RPBE run on HgSbTe2 (P-6m2, No. 187) (remark: doubtful) finished: average DOS within approximately ±0.2 eV of the Fermi level = 0.774 states/eV per atom, average vF = 3.450 10⁵ m/s
WC run on rock-salt ScS (Fm-3m), -1% biaxial strain in the (001) plane finished: average DOS within approximately ±0.2 eV of the Fermi level = 0.495 states/eV per atom, average vF = 7.632 10⁵ m/s, E(ε) − E(0) = 3.313 meV atom⁻¹, average in-plane normal stress (+ tensile, − compressive) = -3.120 GPa